First-principles data

Compound & Case & Theory & Remark & Xe 3d5/2 initial-state shift vs. Xe bound to 2 F in XeF2(g) [eV] \\
\hline
(101) face of alpha-cristobalite SiO2 carrying 4.9 hydroxyls per square nanometre as single silanols & Xe atom (in FXe; bonded to F, and to O of the surface) of reacted XeF2 (split into FHOXe (with OH from the slab, with no bond to the surface) and F (on Si)), θ = 0.61 nm⁻² & r2SCAN ΔSCF on r2SCAN+rVV10 geometries & not checked against measurements; other products may be lower & -0.60 \\